Calculated properties

## aluminum substituted for tantalum at the (11-22) twin boundary in WC-structured TaN, segregation site: most compressed Ta, boundary area per solute atom = 0.84 nm²
r²SCAN results
remark: not checked against measurements
solute segregation energy, referenced to a substitutional site in bulk TaN (negative values favour segregation): 0.06 eV